formula & case & theory & remark & Y–P stretching force constant for the 2 nearest P atoms among the neighbors of Y and of its initial site [eV/Å²] & Y–P bond-stretching force constant (3rd closest P atom among the neighbours of Y and of its original site) [eV/Å²] & longitudinal spring constant between yttrium and its 4th nearest phosphorus atom among the neighbors of its relaxed and initial positions [eV/Å²] \\
\hline
zinc-blende BP & Y-for-B substitution (Y_B), q = +2, Y displaced from the lattice site after relaxation & r²SCAN & rough, as its electronic state depends on the k-points; rough, as an atom is too loosely held to be harmonic; sensitive to a small gap between the defect's levels; its structure depends on the supercell's size & 14.1 & 11.2 & 8.2 \\